Simulation summary

free pair of neutral rubidium and tellurium atoms, lowest electronic state found, the interaction energy over the bare nuclei's repulsion by scalar-relativistic r2SCAN (remark: not checked against measurements) → screening function at an interatomic distance of 0.7 Å 0.0246, screening function at an interatomic distance of 0.8 Å 0.0171, screening function at an interatomic distance of 0.9 Å 0.0121, screening function at an interatomic distance of 1 Å 0.00884, screening function at an interatomic distance of 1.1 Å 0.00660, screening function at an interatomic distance of 1.2 Å 0.00499